Calculated properties

C₁₈H₆Ca₃O₁₂ [R3̄]; r2SCAN+rVV10 shifted to the HSE06 gap; onset of direct absorption at 1 per μm: 4.55 eV; calculated onset above band gap: 0.04 eV; onset of direct absorption at 10 per μm: 4.99 eV; direct absorption at 589 nm: 0.00 per μm; efficiency of an ideal solar cell 0.5 μm thick by direct absorption: 0.0 %
TiTa₆Nb intermetallic [Amm2]; r²SCAN; formation energy: 0.03 eV/atom
Ag₅Br₂F₅ [P1̄]; r²SCAN; magnetic moment: 0.00 μB/atom
magnesium scandium titanium sulfide Mg₂ScTi₃S₈ [R3̄m]; r²SCAN; field gradient Vzz (Mg): -0.40 ×10²¹ V/m²; field gradient's asymmetry (Mg): 0.00; quadrupole coupling size (Mg): 1.91 MHz; highest NQR line (Mg): 0.574 MHz; field gradient Vzz (Sc): -0.44 ×10²¹ V/m²; field gradient's asymmetry (Sc): 0.00
titanium indium carbide Ti₄In₂C [I4₁/amd]; r²SCAN; magnetic moment: 0.20 μB/atom
Ba₈InGa₂ intermetallic [Imm2]; r²SCAN; mean Bader charge (Ba): 0.83 e; mean Bader charge (In): -2.24 e; mean Bader charge (Ga): -2.18 e
rubidium praseodymium yttrium selenide Rb₃Pr₂YSe₆ [C2/m]; r2SCAN+rVV10; hole mass (along a): 0.57 m_e; hole mass (along b): 0.58 m_e; hole mass (normal to the ab plane): 3.2 m_e
rubidium lithium titanium fluoride Rb₂LiTiF₆ [Immm]; r2SCAN+U shifted to the HSE06 gap; refractive index at 589 nm (along a): 1.52; refractive index at 589 nm (along b): 1.52; refractive index at 589 nm (along c): 1.51